| compound | space group | system | functional | remark | relaxed ΔW_sep per Ni atom (bulk-to-surface E_seg, negative if embrittling) [eV] | relative change in relaxed cleavage energy compared with the pristine crystal [%] |
|---|---|---|---|---|---|---|
| Cu | Fm-3m | cleavage through a sheet of Ni on Cu sites in the (111) plane, 4.52 Ni per nm² or 1 per 4 primitive cells of the plane, neutral cell, cut between atomic planes 2.06 Å apart | RPBE on rescaled r²SCAN geometries | the same calculation in r2SCAN missed its lab check | 0.24 | 7.3 |
| Co | P6₃/mmc | decohesion at a (0001) layer of nickel atoms substituting for cobalt, 4.78 Ni atoms/nm² (1 per 4 primitive surface cells), charge-neutral supercell, cleaved between atomic layers 1.98 Å apart | r²SCAN on rescaled PBEsol geometries | the same calculation in PBEsol missed its lab check | 0.01 | 0.2 |
| Al | Fm3̄m | decohesion at a (111) layer of nickel atoms substituting for aluminum, 3.63 Ni atoms/nm² (1 per 4 primitive surface cells), charge-neutral supercell, cleaved between atomic layers 2.30 Å apart | DFT-r2SCAN | this method missed its lab check | 0.16 | 4.9 |